Compound; Symmetry; Method; Result
In7N; P-4m2; r²SCAN+rVV10; volume 23.2 Å³ per atom
Tl3OCl; P63/mmc; DFT-HSE06; calculated band gap 2.14 eV
SnWO4; Cc; DFT-r2SCAN; "density 6.33 g/cm³; cohesive energy 5.74 eV/atom"
layered perovskite Nd2Ti2O7; -; DFT-r2SCAN; "electronic permittivity 5.08; lowest optical vibration at Γ 60 cm⁻¹; highest vibration at Γ, with the longitudinal shift 846 cm⁻¹; mean frequency of the polar vibrations 141 cm⁻¹"
Tl2AgCuS2; Pccm; DFT-r2SCAN; volume 22.7 Å³ per atom
Y4GaGe3; Pmm2; DFT-PBEsol; "product of λ and the phonons' mean square energy 92 meV²; logarithmic mean energy of the phonons that couple 16.6 meV"
Li2ZnBr4; Pmn21; r²SCAN+rVV10; static dielectric constant 4.8
Tl3PO4; Imm2; r²SCAN+rVV10; formation energy -1.66 eV per atom